cassiterite (SnO2), tin–oxygen divacancy (VSn–VO), charge -1, spin 1/2, about C1 symmetry, nucleus: Sn with 6 O at 2.02 to 2.08 Å, 3.93 Å from the atom with the most spin
functional: PBEsol on HSE06 geometries
remark: the isotropic part lacks core polarization
a_iso(¹¹⁹Sn): 32.4 MHz
axial hyperfine parameter b(¹¹⁹Sn) in A∥ = a + 2b: -0.42 MHz